Formula & Case & Theory & Remark & Result \\
\hline
gas-phase reaction TiCp2Me2 + NH3 → TiCp2Me(NH2) + CH4 & - & CCSD(T)//PBE0-D3(BJ) & not checked against measurements; the barrier from the reactants' complex may be much higher & apparent enthalpy barrier of the single step at 298 K, relative to infinitely separated reactants 125.2 kJ mol⁻¹ \\
the gas-phase reaction GaMe2(OiPr) + NH3 → GaMe2(NH2) + iPrOH & - & ωB97M-V//PBE0-D3(BJ) & not checked against measurements; the saddle lies below the separated products; the reactants first form a complex; the barrier from the reactants' complex may be much higher & apparent enthalpy barrier of the single step at 298 K, relative to infinitely separated reactants -16.9 kJ mol⁻¹; one-step Gibbs free energy barrier at 298 K and 1 bar relative to the separated reactants 32 kJ mol⁻¹; one-step Gibbs free energy barrier at 500 K and 1 bar relative to the separated reactants 65 kJ mol⁻¹; one-step Gibbs free energy barrier at 700 K and 1 bar relative to the separated reactants 97 kJ mol⁻¹ \\
gas-phase reaction Ti(OMe)3(OEt) → Ti(OH)(OMe)3 + C2H4 & - & CCSD(T)//PBE0-D3(BJ) & not checked against measurements & one-step activation enthalpy at 298 K 266.4 kJ mol⁻¹ \\
the gas-phase reaction ScCp3 + H2O → ScCp2(OH) + CpH & - & ωB97M(2)//PBE0-D3(BJ) & not checked against measurements; the reactants first form a complex; the barrier from the reactants' complex may be much higher & apparent enthalpy barrier of the single step at 298 K, relative to infinitely separated reactants -14.2 kJ mol⁻¹ \\
gas-phase reaction AlHF2 → AlF + HF & - & PBE0-D3(BJ) & the same calculation in ωB97M-V missed its lab check on main-group barriers & ΔH‡(298 K), single step 295.2 kJ mol⁻¹; single-step activation entropy at 298 K and 1 bar 12 J/(mol K) \\
the gas-phase reaction Bi(OMe)3 + NH3 → Bi(NH2)(OMe)2 + MeOH & - & ωB97M(2)//PBE0-D3(BJ) & not checked against measurements; the barrier from the reactants' complex may be much higher & apparent enthalpy barrier of the single step at 298 K, relative to infinitely separated reactants 39.4 kJ mol⁻¹ \\
gas-phase reaction SiHMe(OEt)2 + HF → SiHF(OEt)2 + CH4 & - & PBE0-D3(BJ) & not checked against measurements; the barrier from the reactants' complex may be much higher & apparent enthalpy barrier of the single step at 298 K, relative to infinitely separated reactants 120.9 kJ mol⁻¹; activation entropy at 298 K and 1 bar for a single step, relative to separated reactants -163 J/(mol K) \\
gas-phase reaction CH3CH2SH + Si(NH2)4 → NH3 + Si(NH2)3(SCH2CH3) & second reactant: a molecular model of an amino group; surface modeled: silicon nitride & r2SCAN-D4//ωB97X-D3(BJ) & not checked against measurements; part of the path wasn't followed, so the barrier may be higher & 298 K activation enthalpy for the singlet channel measured from the separated-reactant asymptote 70.7 kJ mol⁻¹ \\
the gas-phase reaction TiCp2Me2 + HF → TiCpMe2F + CpH & - & r2SCAN-D4//PBE0-D3(BJ) & not checked against measurements; the barrier from the reactants' complex may be much higher & apparent enthalpy barrier of the single step at 298 K, relative to infinitely separated reactants 46.5 kJ mol⁻¹ \\
the gas-phase reaction Ge(vinyl)4 → GeH(vinyl)3 + C2H2 & - & PBE0-D3(BJ) & not checked against measurements; a lower saddle may have been missed & one-step activation enthalpy at 298 K 351.0 kJ mol⁻¹; single-step entropy of activation, ΔS‡, at 298 K and 1 bar 1 J/(mol K) \\
gas-phase reaction Zr(MeCp)2Me(OMe) + NH3 → Zr(MeCp)2(NH2)(OMe) + CH4 & - & CCSD(T)//PBE0-D3(BJ) & not checked against measurements; the barrier from the reactants' complex may be much higher & apparent enthalpy barrier of the single step at 298 K, relative to infinitely separated reactants 90.7 kJ mol⁻¹ \\
gas-phase reaction CoCl2(tmeda) + SiH4 → CoHCl(tmeda) + SiH3Cl & tmeda: tetramethylethylenediamine & ωB97M(2)//PBE0-D3(BJ) & not checked against measurements; oxidative addition wasn't searched & apparent enthalpy barrier of the single step at 298 K, relative to infinitely separated reactants 113.6 kJ mol⁻¹ \\
gas-phase reaction TiH4 + NH3 → TiH3(NH2) + H2 & - & PBE0-D3(BJ) & not checked against measurements; the reactants first form a complex; the barrier from the reactants' complex may be much higher & apparent enthalpy barrier of the single step at 298 K, relative to infinitely separated reactants -45.4 kJ mol⁻¹; activation entropy at 298 K and 1 bar for a single step, relative to separated reactants -120 J/(mol K) \\
the gas-phase reaction GaMe2(OtBu) → GaMe2(OH) + Me2C=CH2 & - & r2SCAN-D4//PBE0-D3(BJ) & not checked against measurements & one-step activation enthalpy at 298 K 228.0 kJ mol⁻¹ \\
gas-phase abstraction Cu(iPr-amd) + CH3 → Cu(CH3CH(CH2)NC(CH3)NCH(CH3)CH3) + CH4 & iPr-amd: N,N'-diisopropylacetamidinate & PBE0-D3(BJ)//ωB97X-D3(BJ) & the same calculation in ωB97M-V missed its lab check on activation energies & enthalpic barrier at 298 K from infinitely separated reactants along the doublet reaction path 13.0 kJ mol⁻¹ \\
gas-phase protolysis Ru(C2H5)Cp(CO)2 + H2O2 → Ru(OOH)Cp(CO)2 + C2H6 & - & ωB97M-V//ωB97X-D3(BJ) & this method missed its lab check on activation energies & 298 K activation enthalpy for the singlet channel measured from the separated-reactant asymptote 192.4 kJ mol⁻¹ \\